Calculated properties

1. monoclinic Cs1 Fe1 Ge1 O4 (Cc, no. 9): r2SCAN computed direct band gap 2.84 eV
2. rhombohedral Ca1 Cl6 Rb4 (R-3c, no. 167): G0W0 from r²SCAN (with r²SCAN's spin-orbit coupling added) computed lowest direct G₀W₀ quasiparticle gap including SOC 8.26 eV, computed energy difference between the lowest direct and fundamental quasiparticle gaps (G₀W₀ including spin–orbit coupling) 0.00 eV
3. orthorhombic I5 Te8 Y7 (Imm2, no. 44): r²SCAN+rVV10 calculated density 5.05 g/cm³, cohesion energy 4.49 eV per atom
4. rhombohedral K1 Ni6 Sn6 (R-3m, no. 166): r²SCAN+rVV10 atomic volume 20.0 Å^3/atom